Calculated properties

When Ga$_{7}$P$_{2}$As$_{3}$Sb$_{2}$ [Cm] (pressurized to 2 GPa) is calculated with r2SCAN-L, the calculated smallest direct gap is 0.531 eV. When CH7N7O4 [Pc] (-3% biaxial strain in the (001) plane) is calculated with LDA, the calculated smallest direct gap is 1.984 eV. We ran HSE06 on K$_{2}$Li$_{2}$HfS$_{4}$ [C2/m] (+2.25% shear, axes [010] and [001]) and found that its calculated smallest direct gap is 2.459 eV, its energy relative to the unstrained cell is 0.482 meV/atom and its shear stress is 0.319 GPa. We ran LDA on a sheet of ZnCl2 (-0.75% biaxial strain in its plane) and found that its calculated smallest direct gap is 4.522 eV. We ran HSE06 on Ag$_{6}$Si$_{2}$O$_{7}$ [P2/c] and found that its calculated smallest direct gap is 1.698 eV. When Ag$_{2}$SnTe$_{3}$ [Cmc2$_{1}$] is calculated with PBE0-1/3, the calculated smallest direct gap is 1.634 eV. We ran HSE06 on ordered SrS$_{0.8}$Se$_{0.2}$ [C2/m] and found that its calculated smallest direct gap is 3.705 eV. We ran mBEEF on CsRbLiSb [P2$_{1}$/m] and found that its calculated smallest direct gap is 1.584 eV.